DFT results

We ran HSE06 on rhombohedral ZnPbO3 (R32, no. 155) (71% unlike-species pairs, R32 ordering) and found that its ΔE relative to the R3c configuration is 29.75 meV per atom.